First-principles data

tetragonal WRu₂Co [P4/mmm, #123] was studied in HSE, where its density of states within about 0.2 eV of the Fermi energy equals 0.490 states/eV per atom and its average band velocity magnitude at E_F equals 5.616 10⁵ m/s.
orthorhombic Li₂Ga [Cmcm, #63] (uniaxially strained by +2% along [010]) was studied in HSE, where its lowest zone-center optical phonon frequency (negative if imaginary) equals 79.62 cm-1.
Mg2Cd4S3Se3 [P3m1] (at 1.5 GPa) was studied in r²SCAN, where its lattice parameter a equals 4.171 angstrom, its c-axis length equals 20.34 angstrom, its density ρ equals 4.505 g/cm3, its average nearest-neighbour interatomic distance equals 2.523 angstrom, its shortest Mg–neighbor distance in the first coordination shell equals 2.432 angstrom and its longest Mg–neighbour distance in the first coordination sphere equals 2.557 angstrom.
Within GGA-PBEsol, rhombohedral Zn₂SnSiO₆ [R3, #146] ((11-20) biaxial strain, ε_∥ = +3.6%, ε_⊥ = 0) is found to have a lowest zone-center optical phonon frequency (negative if imaginary) of 81.24 cm-1, a mean high-frequency relative permittivity of 4.875 and a n_avg (long-wavelength limit, mean over directions) of 2.208.